Within r²SCAN, Ta_Ni substitution at the Σ3 (111)[1-10] STGB in CsCl-type NiAl (solute coverage of 1.76 nm⁻²) (remark: not checked against measurements) is found to have a segregation energy from the same sort of site in bulk NiAl (negative if bound) (most stable site) of -0.72 eV.